| Formula | Symmetry | Functional | Remark | Net magnetic moment [μB per atom] |
|---|---|---|---|---|
| SbSCl | R3m | r2SCAN+rVV10 | - | 0.0 |
| Bi1 In1 Sn6 Te8 | P4/mmm | DFT-r2SCAN | - | 0.0 |
| Hf1 Mn1 N2 | Pna2_1 | DFT-HSE06 | - | 0.0 |
| ordered K0.5Na0.5CaReO5 | P4/nmm | DFT-r2SCAN | - | 0.0 |
| Nb1 O48 Sb31 | P1 | r2SCANh | the magnetic order is undecided | 0.0 |
| CdSnTe2 | R3m | HSE06+D3 | - | 0.0 |
| Fe1 In15 P16 | I-43m | r2SCAN+rVV10 | - | 0.0 |
| Al3 Ge4 Ir3 | Im-3m | DFT-r2SCAN | - | 0.0 |
| Co1 Cr1 Mg1 O4 | P4_122 | DFT-r2SCAN | - | 0.0 |
| AcSc14Te15 | P63/mcm | r2SCAN+rVV10 | - | 0.0 |
| Cs1 Sn1 Te2 | C2/m | r2SCAN+rVV10 | - | 0.0 |
| Al4 Fe1 Li1 O8 | F-43m | r2SCAN+U | - | 0.0 |